{"formula": "N_i at the (110) twin boundary in NiSi (MnP structure)", "case": "areal solute density 1.47 atoms/nm²", "xc": "LAK + Landauer transport", "remark": "the same calculation in r2SCAN missed its lab check on pure metals' clean boundaries", "solute-induced increase in specific grain boundary resistance [fΩ m²]": 0.25, "specific resistance [fΩ m²]": 1.43, "mean electron reflection probability [%]": 46.2, "ballistic Landauer conductance per unit area [×10¹⁵ S/m²]": 0.3226}
{"formula": "the reaction CCHCHC(C)CHC* → CCHCHCCHC* + C* on Rh(111)", "xc": "r2SCAN+rVV10//rev-vdW-DF2", "remark": "the same calculation in rev-vdW-DF2 missed its lab check; the saddle has no imaginary mode on a rigid slab; the barrier may be too low, as DFT didn't follow the whole path; the slab's lower magnetic state isn't used", "transition-state energy relative to the adsorbed reactant [eV]": 1.19}